Relaxed structures from a DFT study of the etch step (*N)2(*NH)SiCl + H2O(g) → (*N)(*NH)SiCl(OH) + *NH (H2O breaking the Si-N back bond (to *N)) on β-Si3N4(0001) with 6.0 Cl and 6.0 NH per nm²

They can include metastable forms, forms that only their symmetry keeps from distorting, and reference structures, such as a clean host or a free molecule. Many lattices were held, and may come from another functional. Learned potentials proposed many of the starting structures, and made any amorphous part.

A slab (9 Cl, 29 H, 60 N, 1 O and 45 Si atoms), relaxed in r2SCAN+rVV10 with the first 60 atoms held:
144
Lattice="13.1581 0 0 -6.5791 11.3953 0 0 0 25" pbc="T T F"
H 10.907 0.976 6
H 6.859 1.361 6
H 1.971 1.461 6
H 4.328 4.775 6
H 0.28 5.159 6
H 8.55 5.26 6
H -2.251 8.573 6
H 6.859 8.958 6
H 1.971 9.058 6
H 4.546 1.866 6.36
H -0.657 2.727 6.36
H 9.269 3.005 6.359
H -2.033 5.664 6.36
H 5.922 6.525 6.36
H 2.689 6.803 6.359
H 4.546 9.463 6.36
H -0.657 10.323 6.36
H -3.89 10.602 6.359
N 8.772 0 7.197
Si 10.487 0.212 7.197
Si 7.731 1.379 7.197
Si 1.52 2.207 7.197
N -0.203 2.392 7.197
N 4.609 2.426 7.197
N 8.752 2.779 7.197
N 2.193 3.798 7.197
Si 3.908 4.011 7.197
Si 1.152 5.177 7.197
Si 8.099 6.006 7.197
N -1.97 6.225 7.197
N 6.376 6.191 7.197
N 2.173 6.577 7.197
N -4.386 7.597 7.197
Si -2.672 7.809 7.197
Si 7.731 8.975 7.197
Si 1.52 9.804 7.197
N -0.203 9.989 7.197
N 4.609 10.023 7.197
N -4.406 10.375 7.197
N 4.386 0 8.649
N 10.985 1.02 8.649
N 1.97 1.372 8.649
N 6.783 1.406 8.649
Si 5.059 1.591 8.649
Si -1.152 2.42 8.649
Si 9.251 3.586 8.649
N -2.193 3.799 8.649
N 4.406 4.818 8.649
N 0.203 5.205 8.649
N 8.549 5.171 8.649
Si -1.52 5.389 8.649
Si 5.427 6.218 8.649
Si 2.672 7.384 8.649
N 4.386 7.597 8.649
N -2.173 8.617 8.649
N 1.97 8.969 8.649
N 6.782 9.003 8.649
Si 5.059 9.188 8.649
Si -1.152 10.017 8.649
Si -3.908 11.183 8.649
N 8.777 0.017 10.115
Si 10.5 0.222 10.111
Si 7.731 1.395 10.103
Si 1.51 2.213 10.088
N -0.215 2.412 10.116
N 4.598 2.42 10.1
N 8.763 2.79 10.102
N 2.184 3.804 10.131
Si 3.896 4.011 10.105
Si 1.151 5.19 10.111
Si 8.084 5.986 10.103
N -1.96 6.217 10.094
N 6.354 6.154 10.104
N 2.175 6.592 10.091
N 8.767 7.569 10.103
Si -2.678 7.799 10.094
Si 7.743 8.955 10.088
Si 1.518 9.819 10.091
N -0.208 9.988 10.094
N 4.621 10.028 10.094
N -4.353 10.313 10.067
N 1.956 1.285 11.434
Si 2.697 7.421 11.522
N -2.201 8.624 11.546
N 1.991 8.991 11.535
N 6.792 8.978 11.536
Si 5.086 9.187 11.541
Si -1.158 10.002 11.549
Si -3.888 11.142 11.52
N 11.001 1.032 11.582
N 6.769 1.417 11.562
Si 5.044 1.591 11.559
Si -1.111 2.428 11.608
Si 9.27 3.593 11.562
N 4.323 4.831 11.576
N 0.208 5.23 11.579
N 8.561 5.167 11.554
Si -1.517 5.396 11.559
Si 5.402 6.196 11.561
N 4.405 7.605 11.611
N -2.183 11.388 11.621
N -2.17 3.798 11.658
H 1.162 1.225 12.07
N 4.501 2.471 12.937
N 8.746 2.713 12.925
N 6.43 6.18 12.915
N -2.067 6.272 12.903
N 2.224 6.566 12.894
N -0.149 9.971 12.918
N 4.579 10.061 12.912
N -4.464 10.348 12.914
Si 10.447 0.192 12.99
Si 7.745 1.356 12.982
Si 3.792 4.029 13.027
Si 1.132 5.303 13.039
Si 8.111 6.026 12.984
Si -2.716 7.828 12.992
Si 7.729 8.971 12.99
Si 1.527 9.806 12.982
N 2.177 11.384 13.034
N -0.158 2.323 13.065
N 8.752 7.608 13.054
N 2.088 3.895 13.301
H 3.159 1.546 13.691
H -0.854 2.064 13.772
H 5.025 2.23 13.778
H 9.184 2.991 13.795
H -2.085 5.736 13.762
H 5.976 6.43 13.786
H 2.679 6.846 13.755
H 4.581 9.525 13.772
H -0.621 10.177 13.791
H -4.277 10.865 13.771
Si 1.275 2.561 14.011
O 2.358 1.367 14.239
Cl 6.735 1.363 14.792
Cl 4.474 4.844 14.806
Cl 8.611 5.152 14.791
Cl 0.119 5.672 14.781
Cl -2.208 8.693 14.791
Cl 2.045 8.959 14.79
Cl 6.714 8.971 14.79
Cl 10.868 0.993 14.856
Cl 0.572 2.721 15.933

A slab (9 Cl, 29 H, 60 N, 1 O and 45 Si atoms), relaxed in r2SCAN+rVV10 with the first 60 atoms held:
144
Lattice="13.1581 0 0 -6.5791 11.3953 0 0 0 25" pbc="T T F"
H 10.907 0.976 6
H 6.859 1.361 6
H 1.971 1.461 6
H 4.328 4.775 6
H 0.28 5.159 6
H 8.55 5.26 6
H -2.251 8.573 6
H 6.859 8.958 6
H 1.971 9.058 6
H 4.546 1.866 6.36
H -0.657 2.727 6.36
H 9.268 3.005 6.359
H -2.033 5.664 6.36
H 5.922 6.525 6.36
H 2.69 6.803 6.359
H 4.546 9.463 6.36
H -0.657 10.323 6.36
H -3.89 10.602 6.359
N 8.772 0 7.197
Si 10.487 0.212 7.197
Si 7.731 1.378 7.197
Si 1.52 2.207 7.197
N -0.203 2.392 7.197
N 4.609 2.426 7.197
N 8.752 2.779 7.197
N 2.193 3.798 7.197
Si 3.908 4.011 7.197
Si 1.152 5.177 7.197
Si 8.099 6.006 7.197
N -1.97 6.225 7.197
N 6.376 6.19 7.197
N 2.173 6.577 7.197
N -4.386 7.597 7.197
Si -2.672 7.809 7.197
Si 7.731 8.975 7.197
Si 1.52 9.804 7.197
N -0.203 9.989 7.197
N 4.609 10.023 7.197
N -4.406 10.375 7.197
N 4.386 0 8.649
N 10.985 1.02 8.649
N 1.97 1.372 8.649
N 6.782 1.406 8.649
Si 5.059 1.591 8.649
Si -1.152 2.42 8.649
Si 9.251 3.586 8.649
N -2.193 3.798 8.649
N 4.406 4.818 8.649
N 0.203 5.205 8.649
N 8.549 5.171 8.649
Si -1.52 5.39 8.649
Si 5.427 6.218 8.649
Si 2.672 7.384 8.649
N 4.386 7.597 8.649
N -2.173 8.617 8.649
N 1.97 8.969 8.649
N 6.782 9.003 8.649
Si 5.059 9.188 8.649
Si -1.152 10.017 8.649
Si -3.908 11.183 8.649
N 8.779 0.013 10.115
Si 10.501 0.22 10.113
Si 7.731 1.392 10.101
Si 1.505 2.21 10.084
N -0.215 2.4 10.113
N 4.628 2.422 10.092
N 8.758 2.79 10.098
Si 3.909 4 10.113
Si 1.156 5.188 10.113
Si 8.083 5.991 10.103
N -1.96 6.217 10.093
N 6.354 6.16 10.107
N 2.183 6.586 10.089
N 8.765 7.581 10.11
Si -2.675 7.797 10.093
Si 7.739 8.968 10.094
Si 1.521 9.816 10.094
N -0.208 9.983 10.095
N 4.624 10.025 10.095
N -4.384 10.349 10.079
N 2.189 3.798 10.152
N 2.017 1.314 11.422
Si -1.514 5.379 11.548
Si 2.705 7.413 11.522
N 1.994 8.983 11.537
Si 5.081 9.19 11.548
Si -3.882 11.156 11.523
N 11.007 1.023 11.583
N 6.775 1.414 11.556
Si 5.056 1.589 11.558
Si -1.115 2.421 11.606
Si 9.263 3.591 11.556
N -2.182 3.792 11.624
N 4.349 4.804 11.596
N 0.212 5.233 11.576
N 8.558 5.171 11.554
Si 5.404 6.186 11.569
N 4.414 7.602 11.61
N -2.191 8.613 11.551
N 6.799 9.021 11.555
Si -1.144 9.994 11.557
N -2.174 11.375 11.658
H 2.438 1.923 12.115
N 4.429 2.445 12.895
N 8.746 2.712 12.921
N -2.068 6.241 12.9
N 6.436 6.197 12.921
N 2.254 6.528 12.881
N -0.134 9.955 12.923
N 4.564 10.057 12.918
N -4.408 10.329 12.948
Si 10.451 0.2 13.003
Si 7.73 1.362 12.993
Si 3.788 4.007 13.049
Si 1.135 5.286 13.042
Si 8.113 6.02 12.99
Si -2.699 7.795 12.982
Si 7.733 8.956 12.999
Si 1.545 9.808 12.985
N 2.177 11.392 13.043
N -0.268 2.47 13.113
N 8.765 7.602 13.065
N 2.072 3.863 13.339
H 4.184 1.83 13.667
H 2.707 6.807 13.743
H -3.68 10.305 13.662
H -1.025 2.486 13.799
H 9.169 3.001 13.795
H -2.09 5.702 13.757
H 5.973 6.41 13.797
H 4.542 9.513 13.772
H -0.581 10.257 13.781
H 1.807 0.433 13.887
Si 1.164 2.573 14.048
O 2.136 1.289 14.231
Cl 6.673 1.384 14.753
Cl 4.464 4.853 14.815
Cl 8.609 5.145 14.795
Cl 0.13 5.752 14.768
Cl -2.193 8.684 14.781
Cl 2.07 8.941 14.783
Cl 6.714 8.969 14.791
Cl 10.886 0.976 14.87
Cl 0.555 2.869 15.989
